First-principles data

DD-r²SCANH with spin-orbit coupling gives triclinic Zr$_4$HfSc$_7$Ba$_4$AsS$_{23}$ in P1 a theoretical bandgap energy of 2.3 eV.

DFT-r2SCAN predicts that rhombohedral Al$_4$Cu$_9$Ba in R-3m has a V/N of 15 Å^3/atom.

DFT-r2SCAN predicts that 1T-ZrS2 in P-3m1 has a V/N of 24 Å^3/atom.

DFT-HSE06 predicts that trigonal W$_4$Bi$_2$SeS$_7$Cl$_6$ in P3 has a theoretical smallest direct gap of 2.05 eV.